Simulation summary

CoTcN2 (P-6m2) was studied in r2SCAN meta-GGA, where its volume equals 10.4 Å³/atom.
Within r2SCAN meta-GGA, LaTi3NbN5 (Pmmn) is found to have an energy of formation of -1.68 eV/atom.
Measurements on Na (bcc, Im-3m) find a shear modulus of 2.53 GPa (298 K) and a Young's modulus of 6.8 GPa (298 K). Within r2SCAN meta-GGA, Na (P42/mnm) is found to have a shear modulus of 3 GPa and a Young's modulus of 7 GPa.
Within r²SCAN+rVV10, the (30-1) CuZn2InTe2Se2 surface (C2) is found to have a surface energy of 0.52 J/m2.